Ge4 Zr5 (Pnma)
functional: r2SCAN
shear modulus G: 75 GPa
Young's modulus: 188 GPa

As15 Au1 Ga15 I1 (Cm)
functional: r²SCANh
ΔE_f: -0.4 eV per atom

Be1 Ru3 (P63/mmc)
functional: r2SCAN
maximum local moment m_max: 0.42 μ_B
saturation magnetization: 0.00 T
absolute DOS spin polarization at E_F: 0.00 %
magnetic energy difference ΔE = E_other − E_FM (lowest-energy other order): -4 meV per magnetic atom

Ca3 Lu2 O6 (P-3m1)
functional: r2SCAN
shear modulus G: 65 GPa
Young's modulus: 168 GPa

B6 O18 Pb1 Sr6 Zr1 (R-3)
functional: HSE06
calculated smallest direct gap: 5.18 eV

ordered Mg0.75Zn0.25S (I-42m)
functional: r2SCAN
clamped-ion permittivity ε_∞ computed with the r2SCAN functional: 4.12

Be4 Cd1 Po5 (I-4)
functional: SCAN
V/N: 27 A^3/atom

Be2 Ga1 Ge1 N5 Si1 (P21)
functional: a fit to the RPA's screening (on r²SCAN's bands)
inverse range of the dielectric screening: 1.45 Å⁻¹

Heusler Co2MnSi (Fm-3m)
functional: r2SCAN
transport spin polarization (negative if minority spins dominate): 100 %
minimum plasma frequency over all directions: 4.86 eV
max. eigenvalue of the ω_p tensor: 4.86 eV
resistivity–MFP product: 12.7 10⁻¹⁶ Ω m²
best-axis resistivity scaling figure of merit ρ_0 × λ: 12.7 10⁻¹⁶ Ω m²
highest ρλ among the transport axes: 12.7 10⁻¹⁶ Ω m²

As3 Ga1 In2 Te2 Zn2 (C2)
functional: r²SCAN+rVV10
ρ: 5.60 g/cc
energy relative to competing phases: 36 meV/atom
E_coh per atom: 3.00 eV per atom

Pb1 Te3 Y4 (I4/mmm)
functional: r²SCAN+rVV10
incompressibility: 65 GPa

C4 Mo3 Ti1 (R3m)
functional: r2SCAN
ρ: 7.84 g/cc
E_coh per atom: 6.88 eV per atom
total density of states (TDOS) at E_F: 0.239 per eV per atom

Ru1 S1 Te1 (Pbca)
functional: r2SCAN
ρ: 7.65 g/cc
energy relative to competing phases: 64 meV/atom
E_coh per atom: 4.33 eV per atom

Cu2HgSiTe3Se (Cm)
functional: r²SCAN+rVV10
incompressibility: 59 GPa

ScTi2GeN2 (P63/mmc)
functional: r2SCAN
ΔE_f: -1.6 eV per atom

BaSr4Te5 (I4/mmm)
functional: r²SCAN+rVV10
shear modulus G: 22 GPa
Young's modulus: 55 GPa

ordered NiIn0.5Ga0.5 (P63/mmc)
functional: r2SCAN
ΔE_f: -0.3 eV per atom

In2 Na1 O4 (Fd-3m)
functional: r2SCAN
ΔE_f: -1.5 eV per atom

N2 Te1 Zr2 (P-3m1), (0001) surface plane
functional: r²SCAN+rVV10
specific surface energy: 0.9 J m-2

B1 C1 Fe6 Ga2 (R-3m)
functional: r2SCAN
ρ: 7.11 g/cc
energy relative to competing phases: 177 meV/atom
E_coh per atom: 4.71 eV per atom
total density of states (TDOS) at E_F: 0.47 per eV per atom

La2 O9 Ti3 (Cm), (101) surface plane
functional: r2SCAN
specific surface energy: 1.1 J m-2

As1 Cu1 F14 In2 (P-1), (001) surface plane
functional: HSE06, as a correction to r²SCAN+rVV10
ionization energy I from DFT-HSE06: 12.29 eV
electron affinity χ of the lowest-energy surface calculated with HSE06: 9.39 eV

Ba1 La2 O4 (Fd-3m), (100) surface plane
functional: r2SCAN
remark: may be polar
specific surface energy: 1.0 J m-2

thallium(I) orthovanadate (Imm2)
functional: r2SCAN
ΔE_f: -1.7 eV per atom

N2 O1 Sc3 (Immm), (130) surface plane
functional: r2SCAN
specific surface energy: 1.4 J m-2

Nb1 O6 Rb3 Sr2 (C2/m)
functional: r²SCAN+rVV10
ΔE_f: -2.6 eV per atom

Ge1 Ho1 Ir1 (Pnma), V_Ho×, holmium chemical potential at its upper limit
functional: r2SCAN
energy of formation: 4.0 eV

TlSbO3 (P-31c)
functional: r²SCAN+rVV10
shear modulus G: 26 GPa
Young's modulus: 65 GPa

Pt2CuB (Cmcm), (150) surface
functional: r2SCAN
work function: 5.2 eV

Be1 Ca1 H1 P1 (P4/nmm)
functional: HSE06 with spin-orbit coupling where it matters, at 300 K
density of states effective mass of holes calculated with the HSE06 hybrid functional: 2.63 m₀

Cd5 In2 O18 Sn5 (P21/m)
functional: r2SCAN
ρ: 7.60 g/cc
energy relative to competing phases: 28 meV/atom
E_coh per atom: 4.24 eV per atom

Ru15IrSi16 (Fm-3m)
functional: r2SCAN
ΔE_f: -0.6 eV per atom